Task: estimate the HSE06 ΔSCF on r²SCAN geometries result for a Zn atom (with a share of the trapped electrons; neighbours O at 1.97, 2.09 and 2.11 Å; nearest metal Zn at 2.42 Å; 1.53 Å from the defect) at an O vacancy with one H 4.2 Å away (charge -1; as H on metal; the missing O was bonded to 4 Zn; the metals nearest to the vacant site are Zn at 1.5 Å, Zn at 1.7 Å, In at 2.1 Å, Zn at 2.7 Å and Zn at 3.3 Å) in non-crystalline In–Ga–Zn oxide with [In]:[Ga]:[Zn] = 1:1:4 (remark: not checked against measurements; a learned potential made the glass; it may ionize in a larger cell; metals trap two of the electrons, and in HSE06 such forms are almost never as stable as charge +1; without the cell's charged background, about 0.2 eV higher per unit of positive charge).
Answer: core-level Zn 2p binding-energy shift (relative to its element's mean in the defect-free film) -0.37 eV